Calculated properties

crystal & system & method & remark & result \\
\hline
gas-phase dissociative electron attachment e⁻ + Ta(O)Me → TaMe⁻ + O & - & CCSD(T)//ωB97X-D3(BJ) & not checked against measurements & thermochemical onset at 0 K 7.39 eV \\
gaseous ReBr4 & name: rhenium tetrabromide & B2GP-PLYP-D3(BJ)//ωB97X-D3(BJ) & - & electronic energy difference E(doublet) − E(quartet) 0.14 eV \\
α-cristobalite SiO$_2$(101) slab with 4.9 single Si–OH groups per square nanometer of surface & reaction O-InMe2* + H → O-InMe(CH2)* + H2 (hydrogen abstraction by a radical; following O-H* + InMe3 → O-InMe2* + CH4; the grafted In is bonded to one O and one OH of the surface), 1.63 nm² surface cell & HSE06-D3(BJ)//r2SCAN+rVV10 & not checked against measurements & activation energy from the adsorbed state 0.37 eV; relative energy of the TS (separated reactants = 0) 0.39 eV; reverse barrier height measured from the adsorbed product state 0.39 eV; overall activation energy (maximum energy increase from any state to any later state, including desorption) 0.39 eV \\
amorphous In-Zn-O with In:Zn = 1:5 & O atom (bonded to 4 Zn; 3.97 Å from the defect) at an O vacancy (charge +2; the missing O was bonded to 4 Zn; nearest metals Zn at 2.1 Å, Zn at 2.5 Å, Zn at 2.6 Å, Zn at 2.7 Å and Zn at 3.7 Å) & LAK on r2SCAN geometries & such values missed their lab check; a learned potential made the glass; includes a lasting rearrangement of the glass & ¹⁷O quadrupole coupling constant (C_Q) 2.33 MHz \\
(101) surface of tetragonal (P42/nmc) ZrO2 & indexed on the primitive cell, with water at a chemical potential of -1.0 eV from a free molecule's energy at 0 K, lowest termination found & r2SCAN+rVV10 & this method missed its lab check & surface energy 1.11 J/m² \\
MoI3 adsorbed on Mo(110) & - & rev-vdW-DF2 & this method missed its lab check on binding energies; a bond is so stretched that an adsorbate may be little more than its pieces; some starts fell apart, so it may be short-lived & Gibbs free energy change on adsorption (harmonic) at 200 °C and 10 Pa -5.69 eV; Gibbs free energy change on adsorption (harmonic) at 300 °C and 10 Pa -5.39 eV; Gibbs free energy change on adsorption (harmonic) at 400 °C and 10 Pa -5.10 eV \\
amorphous In-Ga-O with In:Ga = 1:1 & In atom (neighbours O at 2.08, 2.13, 2.14, 2.17, 2.23 and 2.27 Å; nearest metal Ga at 2.98 Å; 3.66 Å from the defect) at an O vacancy (charge +2; the missing O was bonded to 2 In and 1 Ga; nearest metals In at 2.1 Å, In at 2.4 Å, Ga at 2.6 Å, Ga at 3.6 Å and In at 3.7 Å) & r2SCAN & not checked against measurements; a learned potential made the glass; includes a lasting rearrangement of the glass; without the cell's charged background, about 0.2 eV higher per unit of positive charge; with the core hole its sign may differ & initial-state In 1s core-level binding energy shift relative to the In average in the defect-free film -0.73 eV; In 1s binding energy shift in the initial-state approximation, relative to the same atom without the defect -0.65 eV \\
gas-phase reaction GaF3(py) → GaF3 + pyridine & py: pyridine & PBE0-D3(BJ) & this method missed its lab check & bond strength as the dissociation enthalpy at T = 298 K 165.5 kJ/mol; ΔS$_{rxn}$ at 298 K and 1 bar 150 J/(mol K) \\